First-principles data

Q: What does r²SCAN+rVV10 give for the reaction Si-H* + SiMe3Cl → Si-SiMe3* + HCl (ligand exchange on a hydrogen-ended surface) on Si(100)-(2×1), with one H on each dimer atom (1.18 nm² cell) (remark: not checked against measurements)?
A: The activation energy from the adsorbed state is 1.85 eV, the ETS − E(separated reactants) is 1.56 eV, the Ea,rev (from adsorbed products) is 0.73 eV and the energetic span of the reaction path, desorption included (largest rise from any state to a later one) is 1.85 eV.

Task: estimate the optB88-vdW//r²SCAN+rVV10 result for the reaction OH* + nPrCOOH → C4H7O2* + H2O (nPrCOOH = butanoic acid) on methylated amorphous SiO2 as a model for SiOCH, with 2.8 Si–CH3 nm⁻² and 1.4 OH nm⁻² (A = 1.45 nm² per cell) (remark: r2SCAN+rVV10 missed its lab check on barriers; one patch of a glass that a learned potential made; the slab may have a lower form).
Answer: activation barrier from the adsorbed state 0.87 eV and energy of the transition state with respect to the separated reactants -0.26 eV